Computed values

Crystal & Symmetry & System & Functional & Remark & EA [eV] \\
\hline
AlPSiS & P3m1 & sheet, 2 layers & PBEsol+D3(BJ) & doubtful & 5.01 \\
In$_{3}$Al$_{2}$PSb$_{4}$ & R3m, #160 & (11$\bar{2}$0) surface plane, 8.8 Å thick & r2SCAN & - & 3.87 \\
lithium aluminate & I4$_{1}$/amd, #141 & (110) surface plane, 5.5 Å thick & LAK & - & 1.82 \\
YHBrI & - & sheet & r2SCAN+rVV10 & doubtful & 2.56 \\
Cd2SeTe & Pmn21 & (100) surface, 8.9 Å film & HSE06@PBE & - & 3.91 \\
K$_{2}$NaScF$_{6}$ & - & (100) surface slab, ca. 12 Å thick, outermost fluorine exchanged for chlorine & HSE06 & - & 2.62 \\
Sn$_{3}$Ge$_{2}$Si & I$\bar{4}$m2, #119 & (100) surface plane, H-passivated thin film, t = 8.6 Å & SCAN+rVV10 & - & 3.71 \\
La$_{2}$AsSb & P6$_{3}$/mmc, #194 & (11$\bar{2}$0) surface plane, 8.8 Å thick & r2SCAN & - & 3.13 \\
K$_{3}$NiO$_{2}$ & P4$_{2}$/mnm, #136 & (100) surface plane, 9.0 Å thick & HSE06 & - & 1.58 \\
Hf$_{3}$S$_{2}$Se$_{2}$Te$_{2}$ & C2, #5 & 2D sheet, number of layers: 1 & rev-vdW-DF2 & - & 5.11 \\
CdZnS$_{2}$ & Pmc2$_{1}$, #26 & (110) surface plane, 3.4 Å thick & HSE06 & - & 3.12 \\
Mg2AgInSe4 & Cm & (010) surface, 10.6 Å film & BLYP & - & 3.96 \\
InAl$_{4}$Sb$_{5}$ & I$\bar{4}$m2, #119 & (100) surface plane, 6.6 Å thick & HSE06 & - & 4.68 \\
CsCdTlCl6 & P312 & (11-20) surface, 10.2 Å film & r2SCAN+D3(BJ)-ATM & - & 5.17 \\
In5PAs4 & Imm2 & (100) surface, 6.4 Å film & WC & - & 4.43 \\
K$_{2}$PbSeTe & P2$_{1}$/m, #11 & (010) surface plane, 13.5 Å thick & r2SCAN & - & 2.55 \\
CrSiTe3 & R-3 & sheet, 2 layers & rev-vdW-DF2 & - & 4.73 \\
USbAsO6 & Cm & sheet, 2 layers & HSE06+D3(BJ) & doubtful & 3.36 \\
CrClBr$_{2}$ & C2/m, #12 & 2D sheet, number of layers: 2 & HSE06 & - & 4.47 \\
potassium hydrogen selenite & P$\bar{1}$, #2 & (110) surface plane, 10.0 Å thick & TASK & - & 0.94 \\
mercury selenide & Pmmn, #59 & (100) surface plane, 8.7 Å thick & PBEsol & - & 4.79 \\
Si$_{2}$GeSn & Ama2, #40 & (100) surface plane, H-passivated thin film, t = 10.0 Å & rev-vdW-DF2 & - & 3.89 \\
scandium oxybromide & - & titanium substituting for scandium in a sheet, 1/8 substitution & PBEsol & - & 4.46 \\
CsAuF6 & R-3m & (11-20) surface, 12.1 Å film & HSE12 & - & 5.79 \\
WMoS$_{3}$Se & P2/m, #10 & 2D sheet, number of layers: 2 & LDA & - & 4.36 \\
GaAl$_{2}$N$_{3}$ & P31m, #157 & (10$\bar{1}$0) surface plane, 9.4 Å thick & PBEsol & - & 3.33 \\
Fr$_{2}$NiCl$_{6}$ & Fm$\bar{3}$m, #225 & (110) surface plane, 14.5 Å thick & HSE06 & - & 5.52 \\
MnTeMoO$_{6}$ & - & chlorine substituting for oxygen (3-fold site) in a sheet, 1/24 substitution & PBEsol & not the ground state; doubtful & 4.88 \\
Ge$_{5}$S$_{2}$SeTe$_{2}$ & Cm, #8 & (010) surface plane, 4.0 Å thick & PBEsol & - & 4.17 \\
SrBeAsH & P3m1, #156 & (11$\bar{2}$0) surface plane, 7.9 Å thick & LDA & - & 3.14 \\
Ba$_{2}$MgSeO$_{6}$ & Fm$\bar{3}$m, #225 & (110) surface plane, 5.6 Å thick & SOGGA & - & 3.64 \\
Cd$_{6}$SSe$_{5}$ & P31m, #157 & (10$\bar{1}$0) surface plane, 19.2 Å thick & PBEsol & - & 4.66 \\